| Compound | Case | Method | Remark | Fermi level position above the In0.5Ga0.5As VBM where the stable charge state changes between +3 and +1 [eV] | Fermi level position above the In0.5Ga0.5As VBM where the stable charge state changes between +2 and +1 [eV] |
|---|---|---|---|---|---|
| As vacancy close to the In0.5Ga0.5As(110)/Al2O3 interface | 0.6 Å into the In0.5Ga0.5As from interface 1, the upper (110) face of In0.5Ga0.5As against Al2O3, at a site bonded to 1 Al + 2 Ga + 1 In | HISS | one site in one model; one charge is only metastable; the same calculation in HSE06 missed its lab check | -0.09 | -0.28 |